the free ion's multiplets predicts that Ba2TmNbO6 (space group Fm-3m) has a theoretical free-ion effective moment per f ion at 300 K of 7.6 μB. the free ion's multiplets gives Al9 Nd2 Rh3 (space group #63) a theoretical free-ion effective moment per f ion at 300 K of 3.7 μB.